First-principles data

compound & symmetry & functional & remark & electron effective mass [m_e] \\
\hline
RbTaBr$_{6}$ & R$\bar{3}$m, rhombohedral & SCAN & - & 2.17 \\
CsAgSe & Cmcm, orthorhombic & DFT-PBEsol & doubtful & 0.38 \\